{"formula": "NbCo10B3", "sg": "Fm-3m", "xc": "r²SCAN", "orbital-resolved DOS at EF for Nb 4d (eV⁻¹ per Nb atom)": 0.32, "orbital-resolved DOS at EF for Co 3d (eV⁻¹ per Co atom)": 0.37, "orbital-resolved DOS at EF for B 2p (eV⁻¹ per B atom)": 0.13}
{"formula": "Rb2CrBr2Cl2", "sg": "Cmce", "xc": "r2SCAN+U+rVV10", "calculated minimum direct energy gap [eV]": 1.29}
{"formula": "Ag₃GeTe₄", "sg": "I4̄2m", "xc": "r2SCAN+rVV10", "CIE 1976 lightness": 53, "CIELAB red-green coordinate a*": 4, "colour coordinate b*": -8, "chroma in the CIE L*a*b* colour space": 9}
{"formula": "YRuP", "sg": "Pnma", "xc": "r²SCAN", "atomic volume [Å³/atom]": 17}
{"formula": "V₅RuGa₂", "sg": "P4̄m2", "case": "99Ru Mössbauer resonance", "xc": "r²SCAN", "ruthenium isomer shift referenced to metallic ruthenium [mm/s]": -0.07, "Mössbauer quadrupole coupling of ruthenium [mm/s]": 0.79, "main component Vzz of the EFG tensor at Ru [×10²¹ V/m²]": 10.3, "electric field gradient asymmetry η at the ruthenium nucleus": 0.00}
{"formula": "V3(PO4)4", "sg": "P21/c", "xc": "r2SCAN+U", "average electron effective mass [m₀]": 3.90}
{"formula": "Ba₂MnS₄", "sg": "I4/mmm", "xc": "r2SCAN+rVV10", "CIE 1976 lightness": 59, "CIELAB red-green coordinate a*": 1, "colour coordinate b*": -10, "chroma in the CIE L*a*b* colour space": 10}
{"formula": "TaNb₁₄Pt", "sg": "Cmmm", "xc": "r²SCAN", "hyperbolic spectral bandwidth Δ(ħω) [eV]": 0.00, "average interband dielectric loss factor ε″ over the 800–2500 nm band": 51}
{"formula": "NaLiZn₃O₄", "sg": "Cm", "xc": "r²SCAN", "B0 [GPa]": 95}
{"formula": "Pt₆CuGa₂", "sg": "P4₂/mnm", "xc": "r²SCAN", "per-atom electron population of the occupied Ga(4p) states": 2.3, "centroid of the occupied Ga 4p PDOS (EF = 0) [eV]": -4.78}
{"formula": "Sc₄Nb₂Sn₃N₃", "sg": "C2/c", "xc": "r²SCAN", "electronic density of states at the Fermi level N(EF) [per eV per atom]": 0.37}
{"formula": "ordered LiBaSb₀.₅P₀.₅", "sg": "P6̄m2", "xc": "r2SCAN+rVV10", "average electron effective mass [m₀]": 0.43}
{"formula": "Co₇Ni₂Ir", "sg": "C2/m", "xc": "r²SCAN", "enthalpy of formation [eV per atom]": 0.0}
{"formula": "Ti₃WIr₂", "sg": "Cmmm", "xc": "r²SCAN", "volume-normalized absorption cross section of a small nanosphere in water (400–700 nm) [μm²/μm³]": 10, "volume-normalized absorption cross section of a small nanosphere in water (700–1350 nm) [μm²/μm³]": 2.6}
{"formula": "Li₂Sr₂ZrS₅", "sg": "C2/m", "xc": "r2SCAN shifted to the HSE06 gap", "refractive index in the long-wavelength limit": 2.34, "ε_inf": 5.46, "RI at 589 nm": 2.53, "long-wavelength birefringence": 0.156, "birefringence Δn at 589 nm": 0.214, "lowest photon energy with direct absorption coefficient α_dir ≥ 1 μm⁻¹ [eV]": 2.52}
{"formula": "YNb2N4", "sg": "Cmcm", "xc": "r²SCAN", "volume-normalized absorption cross section of a small nanosphere in water (400–700 nm) [μm²/μm³]": 8.4, "volume-normalized absorption cross section of a small nanosphere in water (700–1350 nm) [μm²/μm³]": 6.3}
{"formula": "Ca₅AgAu₂", "sg": "I4/mcm", "xc": "r²SCAN", "CIE 1976 lightness": 89, "CIELAB red-green coordinate a*": -1, "colour coordinate b*": 3, "chroma in the CIE L*a*b* colour space": 3}
{"formula": "Sc2HfTiP4", "sg": "P2/m", "xc": "r²SCAN", "mean net atomic charge of Sc from Bader analysis [e]": 1.66, "mean net atomic charge of Hf from Bader analysis [e]": 1.87, "mean net atomic charge of Ti from Bader analysis [e]": 1.58, "mean net atomic charge of P from Bader analysis [e]": -1.69}
{"formula": "RbSeO2Cl", "sg": "P21/m", "xc": "r2SCAN shifted to the HSE06 gap", "refractive index in the long-wavelength limit": 1.85, "ε_inf": 3.42, "RI at 589 nm": 1.98, "long-wavelength birefringence": 0.489, "birefringence Δn at 589 nm": 0.725, "lowest photon energy with direct absorption coefficient α_dir ≥ 1 μm⁻¹ [eV]": 3.10}
{"formula": "Sr₄LaSe₅", "sg": "I4/mmm", "xc": "r2SCAN+rVV10", "bulk resistivity times mean free path along the axis where the product is largest [×10⁻¹⁶ Ω m²]": 390}
{"formula": "KNdP₄O₁₂", "sg": "P2₁", "xc": "r²SCAN", "E(VB) − E(VB−1) [eV]": 0.00}
{"formula": "Ba₂CuAgSb₂", "sg": "P6̄m2", "xc": "r2SCAN+rVV10", "average atomic basin volume of barium from Bader analysis [Å³]": 28.0, "average atomic basin volume of copper from Bader analysis [Å³]": 21.6, "average atomic basin volume of silver from Bader analysis [Å³]": 25.7, "average atomic basin volume of antimony from Bader analysis [Å³]": 38.5}
{"formula": "NaNF", "sg": "P2₁/c", "xc": "r²SCAN", "enthalpy of formation [eV per atom]": -1.9}
{"formula": "Sc₈C₂N₃", "sg": "C2/m", "xc": "r²SCAN", "interband imaginary permittivity ε″ at 0.5 eV": 19, "interband imaginary permittivity ε″ at 0.75 eV": 17, "interband imaginary permittivity ε″ at 1 eV": 9.6, "interband imaginary permittivity ε″ at 1.25 eV": 7.2, "interband imaginary permittivity ε″ at 1.5 eV": 8.9, "interband imaginary permittivity ε″ at 2 eV": 12}